Simulation summary

Co3Ir (space group Pmmm)
functional: r2SCAN
magnitude of the spin contribution to the cobalt magnetic moment in the presence of SOC: 2.07 Bohr magnetons
magnitude of the spin contribution to the iridium magnetic moment in the presence of SOC: 0.81 Bohr magnetons
total spin magnetic moment with spin-orbit coupling: 6.73 μB per formula unit

Ca2K3Te6U (space group C2/m)
functional: r2SCAN+rVV10
magnitude of the spin contribution to the uranium magnetic moment in the presence of SOC: 1.52 Bohr magnetons

K<sub>2</sub>TlCrCl<sub>6</sub> (space group P2<sub>1</sub>/c, monoclinic)
functional: r2SCAN+U+rVV10
magnitude of the spin contribution to the chromium magnetic moment in the presence of SOC: 2.75 Bohr magnetons

AcPuO<sub>4</sub>(OH)<sub>2</sub> (space group P-1, triclinic)
functional: r2SCAN
magnitude of the spin contribution to the plutonium magnetic moment in the presence of SOC: 0.92 Bohr magnetons

Ni<sub>5</sub>Pt<sub>7</sub> (space group Cmmm, orthorhombic)
functional: r2SCAN
magnitude of the spin contribution to the nickel magnetic moment in the presence of SOC: 0.94 Bohr magnetons
magnitude of the spin contribution to the platinum magnetic moment in the presence of SOC: 0.30 Bohr magnetons
total spin magnetic moment with spin-orbit coupling: 6.42 μB per formula unit

SrIn<sub>2</sub>NpF<sub>8</sub> (space group Pmmm, orthorhombic)
functional: r2SCAN
magnitude of the spin contribution to the neptunium magnetic moment in the presence of SOC: 2.50 Bohr magnetons
total spin magnetic moment with spin-orbit coupling: 2.88 μB per formula unit

Cs<sub>2</sub>SrIrO<sub>6</sub> (space group Fm-3m, cubic)
functional: r2SCAN
magnitude of the spin contribution to the iridium magnetic moment in the presence of SOC: 0.25 Bohr magnetons
total spin magnetic moment with spin-orbit coupling: 0.69 μB per formula unit

MnSb<sub>4</sub> (space group C2/m, monoclinic)
functional: r2SCAN+rVV10
magnitude of the spin contribution to the manganese magnetic moment in the presence of SOC: 3.82 Bohr magnetons

ordered FeTe<sub>0.5</sub>Se<sub>1.5</sub> (space group Pm, monoclinic)
functional: r2SCAN
magnitude of the spin contribution to the iron magnetic moment in the presence of SOC: 3.19 Bohr magnetons

Na<sub>2</sub>LiNpO<sub>4</sub> (space group P2/m, monoclinic)
functional: r2SCAN+U
magnitude of the spin contribution to the neptunium magnetic moment in the presence of SOC: 1.61 Bohr magnetons
total spin magnetic moment with spin-orbit coupling: 1.90 μB per formula unit

MgVRhIr (space group F-43m)
functional: r2SCAN
magnitude of the spin contribution to the vanadium magnetic moment in the presence of SOC: 0.82 Bohr magnetons
magnitude of the spin contribution to the rhodium magnetic moment in the presence of SOC: 0.21 Bohr magnetons
total spin magnetic moment with spin-orbit coupling: 1.00 μB per formula unit

HfTiZnIn (space group P4mm, tetragonal)
functional: r2SCAN
magnitude of the spin contribution to the titanium magnetic moment in the presence of SOC: 0.88 Bohr magnetons
total spin magnetic moment with spin-orbit coupling: 1.26 μB per formula unit

YbPSe<sub>4</sub> (space group P-1, triclinic)
functional: r2SCAN+rVV10
magnitude of the spin contribution to the ytterbium magnetic moment in the presence of SOC: 0.52 Bohr magnetons

CoPt<sub>12</sub>Zn<sub>3</sub> (space group P4/mmm, tetragonal)
functional: r2SCAN
magnitude of the spin contribution to the cobalt magnetic moment in the presence of SOC: 2.33 Bohr magnetons

Ra2MnPuO6 (space group Fm-3m)
functional: r2SCAN+U
magnitude of the spin contribution to the manganese magnetic moment in the presence of SOC: 2.86 Bohr magnetons
magnitude of the spin contribution to the plutonium magnetic moment in the presence of SOC: 3.26 Bohr magnetons

AuCo2FeN (space group P4/mmm)
functional: r2SCAN
magnitude of the spin contribution to the iron magnetic moment in the presence of SOC: 2.71 Bohr magnetons
magnitude of the spin contribution to the cobalt magnetic moment in the presence of SOC: 1.54 Bohr magnetons
total spin magnetic moment with spin-orbit coupling: 6.10 μB per formula unit

Na<sub>2</sub>TlGdO<sub>4</sub> (space group Fmmm, orthorhombic)
functional: r2SCAN
magnitude of the spin contribution to the gadolinium magnetic moment in the presence of SOC: 6.80 Bohr magnetons

KVSbI<sub>6</sub> (space group P312, trigonal)
functional: r2SCAN+U+rVV10
magnitude of the spin contribution to the vanadium magnetic moment in the presence of SOC: 2.68 Bohr magnetons

Fe<sub>2</sub>Pd<sub>8</sub>Au (space group Immm, orthorhombic)
functional: r2SCAN
magnitude of the spin contribution to the iron magnetic moment in the presence of SOC: 3.55 Bohr magnetons
total spin magnetic moment with spin-orbit coupling: 9.14 μB per formula unit

Ca<sub>2</sub>PuO<sub>4</sub> (space group Pbam, orthorhombic)
functional: r2SCAN
magnitude of the spin contribution to the plutonium magnetic moment in the presence of SOC: 3.33 Bohr magnetons

Sr<sub>2</sub>NpHfO<sub>6</sub> (space group C2/m, monoclinic)
functional: r2SCAN
magnitude of the spin contribution to the neptunium magnetic moment in the presence of SOC: 2.45 Bohr magnetons

Fr<sub>2</sub>NpCl<sub>6</sub> (space group Fm-3m, cubic)
functional: r2SCAN+U
magnitude of the spin contribution to the neptunium magnetic moment in the presence of SOC: 2.73 Bohr magnetons
total spin magnetic moment with spin-orbit coupling: 2.87 μB per formula unit

PuRu<sub>3</sub>C (space group Pm-3m, cubic)
functional: r2SCAN
magnitude of the spin contribution to the plutonium magnetic moment in the presence of SOC: 3.89 Bohr magnetons

Li<sub>2</sub>LaNpF<sub>8</sub> (space group I-4, tetragonal)
functional: r2SCAN+U
magnitude of the spin contribution to the neptunium magnetic moment in the presence of SOC: 3.38 Bohr magnetons
total spin magnetic moment with spin-orbit coupling: 3.88 μB per formula unit

Ba<sub>4</sub>FeOs<sub>2</sub>O<sub>12</sub> (space group R-3m, rhombohedral)
functional: r2SCAN
magnitude of the spin contribution to the iron magnetic moment in the presence of SOC: 3.84 Bohr magnetons
magnitude of the spin contribution to the osmium magnetic moment in the presence of SOC: 0.52 Bohr magnetons
total spin magnetic moment with spin-orbit coupling: 2.14 μB per formula unit

VNi14Pt (space group P4/mmm)
functional: r2SCAN
magnitude of the spin contribution to the vanadium magnetic moment in the presence of SOC: 1.23 Bohr magnetons
magnitude of the spin contribution to the platinum magnetic moment in the presence of SOC: 0.27 Bohr magnetons
total spin magnetic moment with spin-orbit coupling: 7.13 μB per formula unit

CsGdAuTe3 (space group Cmcm)
functional: r2SCAN+rVV10
magnitude of the spin contribution to the gadolinium magnetic moment in the presence of SOC: 7.00 Bohr magnetons

NiRh<sub>4</sub>AuGa<sub>2</sub> (space group P4/mmm, tetragonal)
functional: r2SCAN
magnitude of the spin contribution to the nickel magnetic moment in the presence of SOC: 1.10 Bohr magnetons
magnitude of the spin contribution to the rhodium magnetic moment in the presence of SOC: 0.45 Bohr magnetons
total spin magnetic moment with spin-orbit coupling: 2.74 μB per formula unit

Ag<sub>2</sub>CoSn<sub>3</sub>Se<sub>8</sub> (space group R-3m, rhombohedral)
functional: r2SCAN
magnitude of the spin contribution to the cobalt magnetic moment in the presence of SOC: 1.25 Bohr magnetons
total spin magnetic moment with spin-orbit coupling: 0.98 μB per formula unit

Eu<sub>3</sub>PaO<sub>6</sub> (space group R-3, rhombohedral)
functional: r2SCAN
magnitude of the spin contribution to the europium magnetic moment in the presence of SOC: 6.41 Bohr magnetons
total spin magnetic moment with spin-orbit coupling: 19.93 μB per formula unit

LiCr<sub>2</sub>SbO<sub>6</sub> (space group R3, rhombohedral)
functional: r2SCAN+U
magnitude of the spin contribution to the chromium magnetic moment in the presence of SOC: 2.46 Bohr magnetons
total spin magnetic moment with spin-orbit coupling: 6.00 μB per formula unit

YNp<sub>2</sub>O<sub>6</sub> (space group P-3m1, trigonal)
functional: r2SCAN
magnitude of the spin contribution to the neptunium magnetic moment in the presence of SOC: 2.07 Bohr magnetons
total spin magnetic moment with spin-orbit coupling: 4.77 μB per formula unit